Calculated properties

AsGaSr in P3m1 by GGA-PBEsol -> formation energy -0.7 eV per atom
Al2AsSb in R3m by LDA -> formation energy -0.3 eV per atom
Pt$_2$RuZn$_3$Zr$_3$ in P$\bar{6}$2m by GGA-PBEsol -> formation energy -0.7 eV per atom
Ga$_2$Gd$_3$Ir$_6$Y in R3m by r²SCAN -> formation energy -0.9 eV per atom
Ru$_3$Sc$_2$Ta in P4/mmm by vdW-DF3-opt1 -> formation energy -0.6 eV per atom
As$_2$Ga$_3$InSb$_2$ in Pm by PBEsol+D3(BJ) (remark: doubtful: it includes the strain energy of another functional's geometry) -> formation energy -0.1 eV per atom
Al$_3$Ru$_2$Zn in Cmmm by LDA -> formation energy -0.5 eV per atom
CaCsP in P$\bar{6}$2m by HSE06 (remark: doubtful: it includes the strain energy of another functional's geometry) -> formation energy -0.2 eV per atom
tetragonal Ag2HgSnTe4 in I-42m, no. 121 by N12 -> formation energy -0.1 eV per atom
AgBaSe$_3$Y in Cmcm by PET-OMAD-S (machine-learned potential) -> formation energy -1.6 eV per atom
Mo$_2$Ru in I4/mmm by MS2 (remark: doubtful: it includes the strain energy of another functional's geometry) -> formation energy 0.2 eV per atom
AgOP$_2$Y$_2$ in C2/m by r²SCAN -> formation energy -1.8 eV per atom